monoclinic hafnium oxide [P21/c], O–O complex (O_i–O_i), charge -1, spin 1/2, about C1 symmetry, nucleus: Hf with 7 O at 2.05 to 2.25 Å, 3.02 Å from the atom with the most spin / DD-PBE0 on HSE06 geometries (remark: this charge is never the stable one; the isotropic part lacks core polarization) / isotropic component of the ¹⁷⁷Hf hyperfine tensor -11.0 MHz / b(¹⁷⁷Hf) in A∥ = a + 2b -0.37 MHz